CuSi2P3 (space group P3m1)
functional: PET-OMat-S (machine-learned potential)
mean atomic volume: 18.3 A^3/atom

tetragonal ordered Hf₀.₅Zr₀.₅O₂ (space group P4̄m2, tetragonal)
functional: DFT (PBE)
mean atomic volume: 11.4 A^3/atom